diamond cubic Si, nitrogen–tin defect pair (N_i–Sn_Si), charge -1, Cs symmetry, local vibrational mode: the 2nd highest of 3 / RPBE at r²SCAN's lattice / harmonic wavenumber (64-site cell, one k-point) 726 cm-1
H-covered Ge(001)-2×1, with its top layer of Si, band of the bend of H bonded to two Si (the lower in wavenumber of 2 such; one mode per cell) at the reacting site after the step H* + H* → H2(g) (with both atoms from the first of two neighbouring top atoms that aren't dimerised (SiH-H and SiH-H); each site atom also has an outer H), A_cell = 2.6 nm² / rev-vdW-DF2 (remark: the product may have lower forms) / harmonic wavenumber 535 cm-1